r2SCAN+U+rVV10 run on PbFeBr4 (C2/m) finished: magnetic moment = 0.00 μB per atom